| Compound | System | Theory | Remark | Result |
|---|---|---|---|---|
| α-cristobalite SiO2(101) with 4.9 single silanols per nm² | band of the O-H stretch of weakly hydrogen-bonded OH bonded to Si (one mode per cell) at the reacting site before the step O-HfCl3* + H → O-HfCl2* + HCl (earlier: HfCl4 binds at O-H and loses Cl as HCl), 1.6 nm² cell | r2SCAN+rVV10 | such values missed their lab check in r2SCAN+rVV10 | harmonic wavenumber 3776 cm-1; harmonic wavenumber with D in place of H 2750 cm-1 |
| hydroxylated monoclinic HfO2(-111), with 2.3 terminal OH and 2.3 bridging OH per nm² | band of the Hf-O stretch of O bonded to two Hf (one mode per cell) at the reacting site after the step O-H* + O-HfCl3* → (O)2HfCl2* + HCl (earlier: HfCl4 binds at O-H and loses Cl as HCl), 1.3 nm² cell | r2SCAN+rVV10 | such values missed their lab check in r2SCAN+rVV10; the product may have lower forms; less sure, as it couples to atoms that were held | harmonic wavenumber 441 cm-1; harmonic wavenumber with D in place of H 441 cm-1 |
| amorphous InGaZnO4 with 6.9 OH/nm² | band of the O-H stretch of weakly hydrogen-bonded OH bonded to Ga (one mode per cell) at the reacting site before the step O-H* + Si(OEt)4 → O-Si(OEt)3* + EtOH, simulation cell of 1.2 nm² | PBEsol | such values missed their lab check in r2SCAN+rVV10; one small patch, and a learned potential made the glass | harmonic wavenumber 3478 cm-1 |